Simulation summary

Within r²SCAN, monoclinic Sc5AlN6 in C2/m, no. 12 is found to have a V/N of 10.9 Å^3/atom.
Within r2SCAN+U+rVV10, BaNi3Co2O10 in Cmcm (no spin) is found to have a calculated density of 4.73 g/cm³.
triclinic Ti8Nb3SbO26 in P1, no. 1 was studied in r²SCAN, where its V/N equals 11.0 Å^3/atom.
tetragonal CsRu2P2 in I4/mmm, no. 139 was studied in r²SCAN, where its shear modulus of elasticity equals 35 GPa and its Young modulus equals 87 GPa.
The (10-12) surface of Nb3Mo2Si3C in P63/mcm was studied in r²SCAN, where its γ_surf equals 2.44 J m⁻².
hexagonal Mo2Tc2C3 in P6_3/mmc, no. 194 was studied in GGA-PBEsol, where its calculated density equals 9.50 g/cm³, its energy above the lowest-energy combination of other phases equals 20 meV/atom and its DOS at the Fermi level equals 0.33 per eV per atom.
Within r2SCAN+rVV10, the (001) surface of GaGeSe4 in I-42m is found to have a WF of 5.61 eV.
Within r²SCAN, monoclinic Mg2Zn2PBr5 in P2_1/m, no. 11 is found to have a calculated density of 4.03 g/cm³, an energy above the lowest-energy combination of other phases of 52 meV/atom and an E_coh of 2.85 eV atom⁻¹.
Within r²SCAN, the (11-26) surface plane of rhombohedral Sc2HfTaOs4 in R-3m, no. 166 is found to have a WF of 3.53 eV.
Within r²SCAN, monoclinic Ti11Mo10Al59 in C2/m, no. 12 is found to have a calculated density of 4.18 g/cm³, an energy above the lowest-energy combination of other phases of 23 meV/atom, an E_coh of 4.38 eV atom⁻¹ and a DOS at the Fermi level of 0.36 per eV per atom.
Within r²SCAN, ZrNi3Ga2 in P63/mmc (remark: the magnetic order is undecided) is found to have a maximum local magnetic moment of 0.24 μ_B, a magnetisation μ0M of 0.00 T, a spin polarization ratio at the Fermi energy (absolute value) of 0.00 % and an energy change from FM to the most stable non-FM ordering of -2 meV per magnetic atom.
Within r2SCAN+rVV10, the (0001) surface plane of trigonal NiTeSe in P3m1, no. 156 (spin-paired calculation) is found to have a γ_surf of 0.33 J m⁻².
triclinic ZnIn16Al14SiP32 in P1, no. 1 was studied in r2SCAN+rVV10, where its V/N equals 22.6 Å^3/atom.
monoclinic AgVF6 in P2_1/c, no. 14 was studied in r²SCAN, where its calculated density equals 3.93 g/cm³ and its E_coh equals 4.15 eV atom⁻¹.
Within r2SCAN+rVV10, La3Au3Sb4 in I-43d is found to have a calculated density of 9.47 g/cm³, an energy above the lowest-energy combination of other phases of -71 meV/atom and an E_coh of 4.58 eV atom⁻¹.
In the lab, Bi2O3 (β, tetragonal, P-421c) shows a band gap of 2.58 eV. Within HSE, Bi2O3 in P2/c is found to have a calculated lowest direct bandgap of 3.36 eV.
Within r²SCAN, the (10-10) surface of Ni2Ga2Ge in P3m1 (no spin) is found to have a γ_surf of 1.17 J m⁻².
Within r2SCAN, against HSE06's band edges, interstitial Au in Ac2AlTiO5N in I4mm is found to have a donor ionisation energy (EC − ED) of 1.24 eV, an acceptor transition level relative to the valence band maximum of 2.63 eV and a deepest defect transition level, from the nearer of the VBM and CBM of 1.24 eV.
Within rev-vdW-DF2, hexagonal BaCu in P6_3/mmc, no. 194 is found to have an E_form of -0.10 eV atom⁻¹.
orthorhombic lutetium pyrogermanate in Pnma, no. 62 was studied in HSE, where its calculated lowest direct bandgap equals 5.42 eV.
The (012) surface plane of monoclinic MgAl6SiP8 in Pm, no. 6 was studied in r²SCAN, where its γ_surf equals 0.91 J m⁻².
Within r2SCAN+rVV10, tetragonal BaSn2Bi in P4/mmm, no. 123 is found to have a V/N of 31.4 Å^3/atom.
The (211) surface plane of A-site-ordered perovskite YCu3V4O12 was studied in r²SCAN, where its γ_surf equals 1.12 J m⁻².
trigonal KCa7GaSn6Te7O42 in P3, no. 143 was studied in r2SCAN+rVV10, where its shear modulus of elasticity equals 50 GPa and its Young modulus equals 130 GPa.
trigonal AlSiNTe2 in P3m1, no. 156 was studied in r2SCAN+rVV10, where its calculated E_gap equals 0.76 eV.
Within r²SCAN, the (221) surface plane of cubic CaMgGe3 in Pm-3n, no. 223 (remark: perhaps lowered by a distortion) is found to have a γ_surf of 0.42 J m⁻².
rhombohedral Ru5Os3PdPt in R-3m, no. 166 was studied in HSE06+D3, where its maximum local magnetic moment equals 0.40 μ_B and its magnetisation μ0M equals 0.07 T.
Within DFT-LDA, Zr2SiAsSeS in P-4m2 is found to have a shear modulus of elasticity of 67 GPa and a Young modulus of 172 GPa.
Within HSE, monoclinic Mg2HfSn2Se8 in C2/m, no. 12 is found to have a calculated lowest direct bandgap of 0.72 eV.
Within r²SCAN, the (110) surface plane of cubic Ba2IrO6 in Fm-3m, no. 225 is found to have a γ_surf of 0.43 J m⁻².
Within r²SCAN, the (111) surface of Sc3Cu4Au in P4/mmm is found to have a γ_surf of 1.41 J m⁻².
Within HSEsol, CsAs3O6 in P21 is found to have an E_form of -1.42 eV atom⁻¹.